Calculated properties

r²SCAN run on Au2SmSi2 (I4/mmm, no. 139) finished: total magnetic moment per atom = 1.14 Bohr magnetons per atom
N12-SX run on Cs2MgCl4 (I4/mmm), (001) surface, 8.4 Å film finished: calculated smallest valence-to-conduction band gap at the same k-point = 5.666 eV
HSE06 run on Sn2Pb3S4Se (I4mm, no. 107), (100)-oriented surface, t_film = 6.2 Å (remark: doubtful: the cells may differ in a second way, such as a distortion that only some of them made, so their differences needn't come from the stated change) finished: ionization potential (IP) = 4.45 eV
rev-vdW-DF2 run on Al2ScSi2 (P-3m1, no. 164), (10-11)-oriented surface, t_film = 9.3 Å (remark: doubtful: it includes the strain energy of another functional's geometry) finished: specific surface energy = 1.02 J/m²
MS1 run on rubidium (Rb) (I4/mmm, no. 139), (001)-oriented surface, t_film = 10.7 Å finished: work function = 2.08 eV; vs experiment: Rb (bcc, Im-3m): work function 2.2 eV
GGA-PBEsol run on Y4SrSe5 (C2/m, no. 12) finished: DOS within ~0.2 eV of EF = 0.422 states/eV per atom
r2SCAN+SOC run on TaIrSi (Pnma), Pb substituting for Ir, 1 in 8 finished: substitution energy = 6.56 eV
M06-SX run on Rb3K2CuSb2 (R-3m), Ca substituting for Rb (next to 3 Cu, 4 K, 4 Rb and 3 Sb), 1 in 12 finished: calculated maximum bandgap in the neighbourhood of the Fermi energy = 0.821 eV, net spin magnetisation per cell = 1 μ_B, maximum spin magnetic moment on a single atom = 0.033 μ_B